Calculated properties

Compound, Space group, Case, Method, Remark, Lattice constant a [Å], Mean distance from the doped site to its 6 nearest neighbours [Å], Change in volume per atom [%]
Cs2InTlH6, Fm-3m, "Sn substituting for Tl, 1 in 4", PBEsol, "doubtful: the k-mesh, or the interpolation on it, may be too coarse", 8.972, 2.293, 4.108